At the HSE06 with r²SCAN's spin-orbit shift level, monolayer WSeTe stacked on monolayer WSe2 shows a theoretical energy gap of WSe2 of 1.72 eV and a theoretical energy gap of WSeTe of 1.49 eV. At the r²SCAN+rVV10 level, Fm-3m Al(110) on R-3m LaCuO2(11-20), fit 3 shows a shortest nearest-neighbour distance across the interface of 1.76 Å and an interfacial dipole energy of 2.04 eV. At the HSE06 with r²SCAN's spin-orbit shift level, monolayer PtSeTe stacked on monolayer WSeS shows a theoretical energy gap of WSeS of 1.90 eV and a theoretical energy gap of PtSeTe of 1.13 eV. At the r²SCAN+rVV10 level, LaInO3(100) covered by RhSi(110) (remark: this method failed a lab check: work of separation) shows an ideal work of separation of 1.79 J m-2. At the DFT (r2SCAN) level, a Sn3Mo gate on ZrO2 (remark: a learned potential made the glass) shows a vacuum work function of the electrode cleaved from the insulator of 4.32 eV and a work of adhesion Wad for rigid separation of 0.429 J m-2. At the HSE06 with r²SCAN's spin-orbit shift level, monolayer CdCl2 stacked on monolayer BiClTe shows a theoretical energy gap of BiClTe of 1.54 eV and a theoretical energy gap of CdCl2 of 5.39 eV. At the r²SCAN+rVV10 level, Os(0001) on a tetragonal zirconia-type ZrO2(101) substrate shows a metal–substrate distance of 2.07 Å. According to r²SCAN+rVV10 with HSE06 band edges, a Li(110) contact to Sr3SiO(100) (remark: this method failed a lab check: a barrier's change between two metals on one substrate) has an electron injection barrier of 0.677 eV and a hole injection barrier of 0.00636 eV. At the r²SCAN+rVV10 level, InAs(110) covered by TiTc(110) shows a shortest nearest-neighbour distance across the interface of 2.46 Å and an interfacial dipole energy of 0.456 eV. According to r²SCAN+rVV10 with HSE06 band edges, Ba2ZnN2(110) covered by AgGaSe2(101) has a VBM of AgGaSe2 relative to Ba2ZnN2 of -0.0225 eV and a CBM of AgGaSe2 relative to Ba2ZnN2 of 0.182 eV. According to r²SCAN+rVV10, trigonal SiO2(01-11) covered by BaSe(100) has an ideal work of separation of 0.544 J m-2, a shortest nearest-neighbour distance across the interface of 2.27 Å and an interfacial dipole energy of -1.23 eV. According to r²SCAN+rVV10 with HSE06 band edges, Sr3GeO(100) covered by InAs(110) has a VBM of InAs relative to Sr3GeO of -0.251 eV and a CBM of InAs relative to Sr3GeO of -0.618 eV. According to r²SCAN with HSE06 band edges, CdS(000-1) contacted by La (remark: this method failed a lab check: a barrier's change between two contacts on one III–V crystal; this method failed a lab check: a barrier's change between two nitrides or other such compounds on Si or Ge) has an electron injection barrier of -0.421 eV and a hole injection barrier of 2.58 eV. According to r²SCAN+rVV10 with HSE06 band edges, monolayer SnS2 stacked on monolayer antimonene (remark: unreliable, as it has next to no gap; this method failed a lab check: barrier for holes) has a VBM of antimonene relative to SnS2 of 2.43 eV. According to r²SCAN+rVV10 with HSE06 band edges, a FePt(001) contact to ZnAl2O4(110), coincidence cell 2 (remark: this method failed a lab check: a barrier's change between two metals on one substrate) has an electron injection barrier of 1.72 eV and a hole injection barrier of 4.32 eV. At the r²SCAN+rVV10 with HSE06 band edges level, an Ag(110) contact to Mg2GeO4(110), coincidence cell 2 (remark: this method failed a lab check: a barrier's change between two metals on one substrate) shows an electron injection barrier of 2.35 eV and a hole injection barrier of 2.90 eV. According to DFT (r2SCAN), Li (Im-3m) has a bulk modulus of 13 GPa. In the lab, it shows a bulk modulus of 11.8 GPa (bcc). According to r²SCAN+rVV10 with HSE06 band edges, Fm-3m Cu(110) on P4/nmm LaCuOSe(101) (remark: this method failed a lab check: a barrier's change between two metals on one substrate) has an electron injection barrier of 1.53 eV and a hole injection barrier of 1.10 eV. At the r²SCAN+rVV10 level, Rh(100) covered by ThP(100), coincidence cell 2 shows an ideal work of separation of 3.64 J m-2, a shortest nearest-neighbour distance across the interface of 2.34 Å and a CPD of -2.20 eV. According to r²SCAN+rVV10, SrTiO3(100) covered by ThNi2(10-10) has a shortest nearest-neighbour distance across the interface of 2.65 Å and an interfacial dipole energy of -0.833 eV. According to DFT (r2SCAN), Ge2LaPt (Immm) has a volume of 20.9 Å3/atom. According to r²SCAN+rVV10, LiNbO3(11-20) covered by Ta(110) (remark: this method failed a lab check: work of separation) has an ideal work of separation of 2.77 J m-2. At the r²SCAN+rVV10 level, HfSiO4(110) covered by δ-NbN(100) (remark: this method failed a lab check: work of separation) shows an ideal work of separation of 1.27 J m-2. According to r²SCAN+rVV10, Sb(0001) on a CaO(001) substrate has a metal–substrate distance of 3.23 Å.